DFT results

With mBJ, we obtain for orthorhombic Sn2GeSiO8 [Pmmm, no. 47] an electron effective mass of 0.28 m_e.
Calculations on B2 NiAl [Pm-3m] (-0.8% biaxial strain in the (111) plane) with DFT-PBE (remark: without LO-TO splitting) yield a highest zone-center phonon of 308 cm-1.
With DFT-r2SCAN, we obtain for Fe2ZrO5 [Cmcm] a magnetic moment of 0.00 μB/atom.
With SevenNet-0 (machine-learned potential), we obtain for tetragonal TlZnFeCr [P4mm, no. 99] (remark: not the ground state; without LO-TO splitting) a highest zone-center phonon of 206 cm-1.
With PET-MAD-S 1.6 (machine-learned potential), we obtain for cubic Cs4SeS4 [P-43m, no. 215] a bulk modulus of 15 GPa.
Calculations on trigonal TiSiC2 [P3m1, no. 156] (uniaxial strain ∥ [1-100]: +4.5%) with PET-OMAD-S (machine-learned potential) yield a volume of 11.9 Å³/atom.
With DFT-r2SCAN, we obtain for triclinic BiLi2AsF12 [P-1, no. 2] (remark: doubtful) a hole mass (harmonic mean over directions) of 8.544 m_e.
With DFT (LDA), we obtain for rhombohedral InTlP2 [R3m, no. 160] (+2% (11-20) biaxial strain) a volume of 26.7 Å³/atom.
With DFT-PBE, we obtain for rhombohedral Ga4Co8Fe3Sc [R-3m, no. 166] a volume of 12.1 Å³/atom.
With DFT-PBEsol, we obtain for hexagonal Co4SiGe [P-6m2, no. 187] a density of states within about 0.2 eV of the Fermi level of 0.980 states/eV per atom.
With DFT (LDA), we obtain for orthorhombic NbTa2TiC4 [Cmmm, no. 65] (-1.6% (001) biaxial strain) a longest distance from Ti to its first shell of neighbours of 2.167 Å and a strain normal to the (001) plane of 0.993 %.
With DFT-PBEsol, we obtain for monoclinic AlGaIn2O6 [Cm, no. 8] (-1% (001) biaxial strain) a volume of 11.5 Å³/atom.